First-principles data

## Zr3Ge (No. 82), Nb replacing Zr (Nb_Zr) (13-fold site), 8.33% Nb
HISS results
DOS within ~0.4 eV of E_F: 0.637 states/eV per atom

## In6P2As3Sb (No. 156)
r2SCAN meta-GGA results
DOS within ~0.4 eV of E_F: 0.431 states/eV per atom

## Nb5Ru3 (No. 123), neutral Nb antisite on the Ru site (Nb_Ru) (site 1 of 2), 32-atom cell
r2SCAN+rVV10 results
DOS within ~0.4 eV of E_F: 0.963 states/eV per atom

## MgLa2Zn3Al4 (No. 115), neutral Zn vacancy defect (v_Zn) (4-fold site), 30-atom cell
r2SCAN meta-GGA results
DOS within ~0.4 eV of E_F: 0.395 states/eV per atom

## Ir3NiB3 (No. 148)
rev-vdW-DF2 results
DOS within ~0.4 eV of E_F: 0.367 states/eV per atom

## TiCu2Al (Fm-3m), Mg substituting for Al, 1 in 8
r2SCAN meta-GGA results
DOS within ~0.4 eV of E_F: 0.396 states/eV per atom

## La3Y2GaSe4 (No. 8)
GGA-PBEsol results
DOS within ~0.4 eV of E_F: 0.450 states/eV per atom
ΔH_mix relative to La5GaSe4 (I4/m) and Y5GaSe4 (I4/m): 17.45 meV/atom

## RuPt2Ni2Al5 (No. 99), neutral Pt vacancy defect (v_Pt) (next to 8 Al, 1 Ni, 4 Pt and 1 Ru), 40-atom cell
r2SCAN meta-GGA results
DOS within ~0.4 eV of E_F: 0.394 states/eV per atom